DFT results

GGA-PBEsol gives Ni₂PAs in C2/m, No. 12 (remark: without LO-TO splitting) a highest optical phonon frequency at Γ of 361 cm⁻¹.

GGA-PBE predicts that Zn6SSe5 in Cm (remark: without LO-TO splitting) has a highest optical phonon frequency at Γ of 280 cm⁻¹.

SevenNet-0 (machine-learned potential) gives NbTa in Cmme, No. 67 (remark: without LO-TO splitting) a highest optical phonon frequency at Γ of 140 cm⁻¹.

MACE-MPA-0 (machine-learned potential) gives NiIrSi₂ in Pmc2₁, No. 26 (remark: without LO-TO splitting) a highest optical phonon frequency at Γ of 403 cm⁻¹.

DFT-LDA gives Fe2CoNi in P4/mmm (remark: without LO-TO splitting) a highest optical phonon frequency at Γ of 260 cm⁻¹.

GGA-PBEsol gives Sc3InAlN5 in Cm (remark: without LO-TO splitting) a highest optical phonon frequency at Γ of 598 cm⁻¹.

GGA-PBEsol gives NbYO₄ in P2/c, No. 13 (remark: without LO-TO splitting) a highest optical phonon frequency at Γ of 795 cm⁻¹. Experiment gives NbYO4 (M fergusonite (monoclinic), C2/c) a highest zone-centre phonon of 815 cm⁻¹ (powder, Raman-active modes only, Raman spectroscopy).

DFT-LDA gives Zn₃Hg₂S₄Se in Imm2, No. 44 (remark: without LO-TO splitting) a highest optical phonon frequency at Γ of 317 cm⁻¹.

MACE-MPA-0 (machine-learned potential) gives Cu₃Ni₂ in Immm, No. 71 (remark: without LO-TO splitting) a highest optical phonon frequency at Γ of 237 cm⁻¹.

PET-OMAD-S (machine-learned potential) gives MoW₂GeSi₅ in Cm, No. 8 (remark: without LO-TO splitting) a highest optical phonon frequency at Γ of 410 cm⁻¹.

PET-MAD-S 1.6 (machine-learned potential) gives SnZnIrRu in P4mm, No. 99 (remark: without LO-TO splitting) a highest optical phonon frequency at Γ of 223 cm⁻¹.

PET-OMat-S (machine-learned potential) predicts that Hf₄CN in Cmmm, No. 65 (remark: without LO-TO splitting) has a highest optical phonon frequency at Γ of 577 cm⁻¹.

PET-OMat-S (machine-learned potential) gives NbTiHfN₃ in I4mm, No. 107 (remark: without LO-TO splitting) a highest optical phonon frequency at Γ of 629 cm⁻¹.

GGA-PBEsol predicts that Si₃GeSn₂ in Imm2, No. 44 (remark: without LO-TO splitting) has a highest optical phonon frequency at Γ of 426 cm⁻¹.

GGA-PBEsol gives MoTaC₂ in P6̄m2, No. 187 (remark: without LO-TO splitting) a highest optical phonon frequency at Γ of 730 cm⁻¹.

PET-OMAD-S (machine-learned potential) gives HfTiN2 in P4/nmm (remark: without LO-TO splitting) a highest optical phonon frequency at Γ of 625 cm⁻¹.

EAM (force field) predicts that Pd₂Co₂Fe in C2/m, No. 12 (remark: without LO-TO splitting) has a highest optical phonon frequency at Γ of 256 cm⁻¹.

SevenNet-l3i5 (machine-learned potential) gives NiPtFe in P3m1, No. 156 (remark: without LO-TO splitting) a highest optical phonon frequency at Γ of 327 cm⁻¹.

EAM (force field) gives Al₃Co₃Ti₂ in R3m, No. 160 (remark: without LO-TO splitting) a highest optical phonon frequency at Γ of 310 cm⁻¹.

SevenNet-0 (machine-learned potential) gives Cd₃MgSe₂Te₂ in P3m1, No. 156 (remark: without LO-TO splitting) a highest optical phonon frequency at Γ of 255 cm⁻¹.

Stillinger-Weber (force field) predicts that Zn₅Se₄Te in R3m, No. 160 (remark: without LO-TO splitting) has a highest optical phonon frequency at Γ of 329 cm⁻¹.

GGA-PBEsol gives TiHfC₂ in P4/mmm, No. 123 (remark: without LO-TO splitting) a highest optical phonon frequency at Γ of 661 cm⁻¹.

GGA-PBEsol predicts that Nb2As3P in Cm (remark: without LO-TO splitting) has a highest optical phonon frequency at Γ of 348 cm⁻¹.

GGA-PBE gives Ga5PAs4 in R3m (remark: without LO-TO splitting) a highest optical phonon frequency at Γ of 345 cm⁻¹.